RPBE//rev-vdW-DF2 gives the reaction MoBr* + H* → Mo* + HBr* on Si-terminated hexagonal MoSi2(10-11) (remark: this method puts whole depositions too far uphill) a reaction energy (each species adsorbed separately) of 2.28 eV.